DFT results

DFT (r2SCAN) run on Al₂CoHf (Cmcm) finished: electrons per atom (filled shells, Hf 5d) = 3.1, band centre from the Fermi level (filled shells, Hf 5d) = -2.35 eV, electrons per atom (filled shells, Co 3d) = 8.0, band centre from the Fermi level (filled shells, Co 3d) = -1.63 eV, electrons per atom (filled shells, Al 3p) = 2.3, band centre from the Fermi level (filled shells, Al 3p) = -3.29 eV
r²SCAN+rVV10 run on C₁₄H₁₄N₄S₄ (C2/c) finished: electrons per atom (filled shells, S 3p) = 3.8, band centre from the valence band top (filled shells, S 3p) = -3.31 eV
DFT (r2SCAN) run on Cd₃MgO₄ (Cmmm) finished: electrons per atom (filled shells, Cd 4d) = 9.9, band centre from the valence band top (filled shells, Cd 4d) = -7.12 eV, electrons per atom (filled shells, O 2p) = 5.4, band centre from the valence band top (filled shells, O 2p) = -2.51 eV
DFT (r2SCAN) run on La2Ir2Al (Cmce) finished: electrons per atom (filled shells, La 5d) = 2.2, band centre from the Fermi level (filled shells, La 5d) = -2.59 eV, electrons per atom (filled shells, La 4f) = 0.2, band centre from the Fermi level (filled shells, La 4f) = -2.08 eV, electrons per atom (filled shells, Ir 5d) = 8.1, band centre from the Fermi level (filled shells, Ir 5d) = -2.68 eV
DFT (r2SCAN) run on HfZrFe2Ir2Al2 (P-4m2) finished: electrons per atom (filled shells, Hf 5d) = 3.1, band centre from the valence band top (filled shells, Hf 5d) = -3.14 eV, electrons per atom (filled shells, Zr 4d) = 3.1, band centre from the valence band top (filled shells, Zr 4d) = -3.06 eV, electrons per atom (filled shells, Fe 3d) = 7.0, band centre from the valence band top (filled shells, Fe 3d) = -1.32 eV
r²SCAN+U run on CrPO₄·H₂O (C2/c) finished: electrons per atom (filled shells, O 2p) = 5.0, band centre from the valence band top (filled shells, O 2p) = -4.23 eV
DFT (r2SCAN) run on Al₂Ba₃Sn₄ (C2/m) finished: electrons per atom (filled shells, Ba 5p) = 6.0, band centre from the Fermi level (filled shells, Ba 5p) = -14.18 eV, electrons per atom (filled shells, Al 3p) = 2.2, band centre from the Fermi level (filled shells, Al 3p) = -3.51 eV, electrons per atom (filled shells, Sn 5s) = 1.5, band centre from the Fermi level (filled shells, Sn 5s) = -7.35 eV
DFT (r2SCAN) run on AuCa₂Pd₄Sn₃ (P4̄m2) finished: electrons per atom (filled shells, Sn 5p) = 3.0, band centre from the Fermi level (filled shells, Sn 5p) = -3.01 eV